{"formula": "ErCo4B", "sg": "P6/mmm", "xc": "r2SCAN", "PDOS(EF) of erbium 5d orbitals per eV per atom of Er": 0.28, "PDOS(EF) of cobalt 3d orbitals per eV per atom of Co": 0.64, "PDOS(EF) of boron 2p orbitals per eV per atom of B": 0.23}
{"formula": "Zr5Pb3Si (zirconium lead silicide)", "sg": "P63/mcm, No. 193", "xc": "r2SCAN", "PDOS(EF) of zirconium 4d orbitals per eV per atom of Zr": 0.88, "PDOS(EF) of lead 6s orbitals per eV per atom of Pb": 0.010, "PDOS(EF) of lead 6p orbitals per eV per atom of Pb": 0.12, "PDOS(EF) of silicon 3p orbitals per eV per atom of Si": 0.20}
{"formula": "Y6Ni2Te (yttrium nickel telluride)", "sg": "Immm, No. 71", "xc": "r2SCAN", "PDOS(EF) of yttrium 4d orbitals per eV per atom of Y": 0.86, "PDOS(EF) of nickel 3d orbitals per eV per atom of Ni": 0.28, "PDOS(EF) of tellurium 5s orbitals per eV per atom of Te": 0.023, "PDOS(EF) of tellurium 5p orbitals per eV per atom of Te": 0.12}
{"formula": "intermetallic MgCu8In3", "sg": "P3m1, No. 156", "xc": "r2SCAN", "PDOS(EF) of copper 3d orbitals per eV per atom of Cu": 0.078, "PDOS(EF) of indium 5s orbitals per eV per atom of In": 0.066, "PDOS(EF) of indium 5p orbitals per eV per atom of In": 0.38}
{"formula": "intermetallic Rh2AuGa", "sg": "P4/mmm, No. 123", "xc": "r2SCAN", "PDOS(EF) of rhodium 4d orbitals per eV per atom of Rh": 1.06, "PDOS(EF) of gold 5d orbitals per eV per atom of Au": 0.28, "PDOS(EF) of gallium 4s orbitals per eV per atom of Ga": 0.022, "PDOS(EF) of gallium 4p orbitals per eV per atom of Ga": 0.16}
{"formula": "SrNiAs (strontium nickel arsenide)", "sg": "I41md, No. 109", "xc": "r2SCAN", "PDOS(EF) of strontium 4d orbitals per eV per atom of Sr": 0.23, "PDOS(EF) of nickel 3d orbitals per eV per atom of Ni": 0.88, "PDOS(EF) of arsenic 4s orbitals per eV per atom of As": 0.015, "PDOS(EF) of arsenic 4p orbitals per eV per atom of As": 0.53}
{"formula": "FeRh5Ir2", "sg": "I4/mmm", "xc": "r2SCAN", "PDOS(EF) of iron 3d orbitals per eV per atom of Fe": 0.55, "PDOS(EF) of rhodium 4d orbitals per eV per atom of Rh": 0.82, "PDOS(EF) of iridium 5d orbitals per eV per atom of Ir": 1.07}
{"formula": "NiInTaSe3", "sg": "P21/m", "xc": "r2SCAN", "PDOS(EF) of nickel 3d orbitals per eV per atom of Ni": 0.18, "PDOS(EF) of indium 5s orbitals per eV per atom of In": 0.007, "PDOS(EF) of indium 5p orbitals per eV per atom of In": 0.057, "PDOS(EF) of tantalum 5d orbitals per eV per atom of Ta": 0.23, "PDOS(EF) of selenium 4p orbitals per eV per atom of Se": 0.048}
{"formula": "La2Pd2Pt6P (lanthanum palladium platinum phosphide)", "sg": "Amm2, No. 38", "xc": "r2SCAN", "PDOS(EF) of lanthanum 5d orbitals per eV per atom of La": 0.27, "PDOS(EF) of lanthanum 4f orbitals per eV per atom of La": 0.044, "PDOS(EF) of palladium 4d orbitals per eV per atom of Pd": 0.33, "PDOS(EF) of platinum 5d orbitals per eV per atom of Pt": 0.35, "PDOS(EF) of phosphorus 3p orbitals per eV per atom of P": 0.30}
{"formula": "BaPt3GaSi (barium platinum gallium silicide)", "sg": "Cmcm, No. 63", "xc": "r2SCAN", "PDOS(EF) of barium 5d orbitals per eV per atom of Ba": 0.26, "PDOS(EF) of platinum 5d orbitals per eV per atom of Pt": 0.15, "PDOS(EF) of gallium 4s orbitals per eV per atom of Ga": 0.048, "PDOS(EF) of gallium 4p orbitals per eV per atom of Ga": 0.33, "PDOS(EF) of silicon 3p orbitals per eV per atom of Si": 0.31}
{"formula": "La4YP5 (lanthanum yttrium phosphide)", "sg": "I4/m, No. 87", "xc": "r²SCAN+rVV10", "PDOS(EF) of lanthanum 5d orbitals per eV per atom of La": 0.015, "PDOS(EF) of lanthanum 4f orbitals per eV per atom of La": 0.007, "PDOS(EF) of yttrium 4d orbitals per eV per atom of Y": 0.011, "PDOS(EF) of phosphorus 3p orbitals per eV per atom of P": 0.032}
{"formula": "intermetallic CaLa2Zn9", "sg": "R-3m, No. 166", "xc": "r2SCAN", "PDOS(EF) of calcium 3d orbitals per eV per atom of Ca": 0.62, "PDOS(EF) of lanthanum 5d orbitals per eV per atom of La": 1.23, "PDOS(EF) of lanthanum 4f orbitals per eV per atom of La": 0.15, "PDOS(EF) of zinc 3d orbitals per eV per atom of Zn": 0.011}
{"formula": "intermetallic Ag8Ga2Sn", "sg": "Imm2, No. 44", "xc": "r2SCAN", "PDOS(EF) of silver 4d orbitals per eV per atom of Ag": 0.055, "PDOS(EF) of gallium 4s orbitals per eV per atom of Ga": 0.084, "PDOS(EF) of gallium 4p orbitals per eV per atom of Ga": 0.53, "PDOS(EF) of tin 5s orbitals per eV per atom of Sn": 0.074, "PDOS(EF) of tin 5p orbitals per eV per atom of Sn": 0.60}
{"formula": "intermetallic Y5ScIn3", "sg": "P-62m, No. 189", "xc": "r2SCAN", "PDOS(EF) of yttrium 4d orbitals per eV per atom of Y": 0.64, "PDOS(EF) of scandium 3d orbitals per eV per atom of Sc": 0.53, "PDOS(EF) of indium 5s orbitals per eV per atom of In": 0.007, "PDOS(EF) of indium 5p orbitals per eV per atom of In": 0.15}
{"formula": "intermetallic BaRhPdSn2", "sg": "I-4m2, No. 119", "xc": "r2SCAN", "PDOS(EF) of barium 5d orbitals per eV per atom of Ba": 0.43, "PDOS(EF) of rhodium 4d orbitals per eV per atom of Rh": 0.93, "PDOS(EF) of palladium 4d orbitals per eV per atom of Pd": 0.30, "PDOS(EF) of tin 5s orbitals per eV per atom of Sn": 0.054, "PDOS(EF) of tin 5p orbitals per eV per atom of Sn": 0.56}
{"formula": "V3Ge (vanadium germanide)", "sg": "P4/mmm, No. 123", "xc": "r2SCAN", "PDOS(EF) of vanadium 3d orbitals per eV per atom of V": 1.06, "PDOS(EF) of germanium 4s orbitals per eV per atom of Ge": 0.008, "PDOS(EF) of germanium 4p orbitals per eV per atom of Ge": 0.13}
{"formula": "V6CN3", "sg": "R3, No. 146", "xc": "r2SCAN", "PDOS(EF) of vanadium 3d orbitals per eV per atom of V": 0.66, "PDOS(EF) of carbon 2p orbitals per eV per atom of C": 0.048, "PDOS(EF) of nitrogen 2p orbitals per eV per atom of N": 0.051}
{"formula": "intermetallic LaY3Mg2", "sg": "P4/mmm, No. 123", "xc": "r2SCAN", "PDOS(EF) of lanthanum 5d orbitals per eV per atom of La": 1.37, "PDOS(EF) of lanthanum 4f orbitals per eV per atom of La": 0.11, "PDOS(EF) of yttrium 4d orbitals per eV per atom of Y": 1.11}
{"formula": "Y3GaN2", "sg": "P63/mmc", "xc": "r2SCAN", "PDOS(EF) of yttrium 4d orbitals per eV per atom of Y": 0.46, "PDOS(EF) of gallium 4s orbitals per eV per atom of Ga": 0.032, "PDOS(EF) of gallium 4p orbitals per eV per atom of Ga": 0.43, "PDOS(EF) of nitrogen 2p orbitals per eV per atom of N": 0.031}
{"formula": "PdHBr4", "sg": "C2/c, No. 15", "xc": "r²SCAN+rVV10", "PDOS(EF) of palladium 4d orbitals per eV per atom of Pd": 0.52, "PDOS(EF) of hydrogen 1s orbitals per eV per atom of H": 0.001, "PDOS(EF) of bromine 4p orbitals per eV per atom of Br": 0.28}
{"formula": "LaMg2Sb2 (lanthanum magnesium antimonide)", "sg": "P-3m1, No. 164", "xc": "r²SCAN+rVV10", "PDOS(EF) of lanthanum 5d orbitals per eV per atom of La": 1.27, "PDOS(EF) of lanthanum 4f orbitals per eV per atom of La": 0.18, "PDOS(EF) of antimony 5s orbitals per eV per atom of Sb": 0.011, "PDOS(EF) of antimony 5p orbitals per eV per atom of Sb": 0.097}
{"formula": "intermetallic Au6Zn8Sn", "sg": "R-3, No. 148", "xc": "r2SCAN", "PDOS(EF) of gold 5d orbitals per eV per atom of Au": 0.049, "PDOS(EF) of zinc 3d orbitals per eV per atom of Zn": 0.005, "PDOS(EF) of tin 5s orbitals per eV per atom of Sn": 0.047, "PDOS(EF) of tin 5p orbitals per eV per atom of Sn": 0.47}
{"formula": "Y4Bi2AsTe", "sg": "P2/m, No. 10", "xc": "r²SCAN+rVV10", "PDOS(EF) of yttrium 4d orbitals per eV per atom of Y": 0.41, "PDOS(EF) of bismuth 6s orbitals per eV per atom of Bi": 0.002, "PDOS(EF) of bismuth 6p orbitals per eV per atom of Bi": 0.087, "PDOS(EF) of arsenic 4s orbitals per eV per atom of As": 0.003, "PDOS(EF) of arsenic 4p orbitals per eV per atom of As": 0.056, "PDOS(EF) of tellurium 5s orbitals per eV per atom of Te": 0.004}
{"formula": "BaCo12B6 (barium cobalt boride)", "sg": "R-3m, No. 166", "xc": "r2SCAN", "PDOS(EF) of barium 5d orbitals per eV per atom of Ba": 0.21, "PDOS(EF) of cobalt 3d orbitals per eV per atom of Co": 0.55, "PDOS(EF) of boron 2p orbitals per eV per atom of B": 0.15}
{"formula": "intermetallic AuIn8Bi2", "sg": "C2/m, No. 12", "xc": "r2SCAN", "PDOS(EF) of gold 5d orbitals per eV per atom of Au": 0.076, "PDOS(EF) of indium 5s orbitals per eV per atom of In": 0.12, "PDOS(EF) of indium 5p orbitals per eV per atom of In": 0.30, "PDOS(EF) of bismuth 6s orbitals per eV per atom of Bi": 0.050, "PDOS(EF) of bismuth 6p orbitals per eV per atom of Bi": 0.42}
{"formula": "intermetallic Y4NiIn3", "sg": "P4/mmm, No. 123", "xc": "r2SCAN", "PDOS(EF) of yttrium 4d orbitals per eV per atom of Y": 0.63, "PDOS(EF) of nickel 3d orbitals per eV per atom of Ni": 0.49, "PDOS(EF) of indium 5s orbitals per eV per atom of In": 0.030, "PDOS(EF) of indium 5p orbitals per eV per atom of In": 0.29}
{"formula": "Sc5MgP6 (scandium magnesium phosphide)", "sg": "C2/m, No. 12", "xc": "r2SCAN", "PDOS(EF) of scandium 3d orbitals per eV per atom of Sc": 0.12, "PDOS(EF) of phosphorus 3p orbitals per eV per atom of P": 0.30}
{"formula": "intermetallic Ti3Mn2Au", "sg": "P4/mmm, No. 123", "xc": "r2SCAN", "PDOS(EF) of titanium 3d orbitals per eV per atom of Ti": 0.75, "PDOS(EF) of manganese 3d orbitals per eV per atom of Mn": 0.64, "PDOS(EF) of gold 5d orbitals per eV per atom of Au": 0.11}
{"formula": "KCeVS4 (potassium cerium vanadium sulfide)", "sg": "P21/m, No. 11", "xc": "r²SCAN+rVV10", "PDOS(EF) of cerium 5d orbitals per eV per atom of Ce": 0.10, "PDOS(EF) of cerium 4f orbitals per eV per atom of Ce": 0.20, "PDOS(EF) of vanadium 3d orbitals per eV per atom of V": 1.30, "PDOS(EF) of sulfur 3p orbitals per eV per atom of S": 0.13}
{"formula": "Y3Rh2Ge7 (yttrium rhodium germanide)", "sg": "Cmmm, No. 65", "xc": "r2SCAN", "PDOS(EF) of yttrium 4d orbitals per eV per atom of Y": 0.53, "PDOS(EF) of rhodium 4d orbitals per eV per atom of Rh": 0.49, "PDOS(EF) of germanium 4s orbitals per eV per atom of Ge": 0.064, "PDOS(EF) of germanium 4p orbitals per eV per atom of Ge": 0.32}
{"formula": "intermetallic YMg4Au2", "sg": "P42/mnm, No. 136", "xc": "r2SCAN", "PDOS(EF) of yttrium 4d orbitals per eV per atom of Y": 1.51, "PDOS(EF) of gold 5d orbitals per eV per atom of Au": 0.056}
{"formula": "La6Ga2N (lanthanum gallium nitride)", "sg": "C2/m, No. 12", "xc": "r2SCAN", "PDOS(EF) of lanthanum 5d orbitals per eV per atom of La": 0.64, "PDOS(EF) of lanthanum 4f orbitals per eV per atom of La": 0.080, "PDOS(EF) of gallium 4s orbitals per eV per atom of Ga": 0.006, "PDOS(EF) of gallium 4p orbitals per eV per atom of Ga": 0.19, "PDOS(EF) of nitrogen 2p orbitals per eV per atom of N": 0.13}